Within HSE06 at r2SCAN's lattice, P on Si's site next to S on O's site in α-quartz SiO2 (P3221) (charge +1, C1 symmetry) is found to have an average distance between the defect P atom and 3 neighboring O atoms of 1.536 angstrom.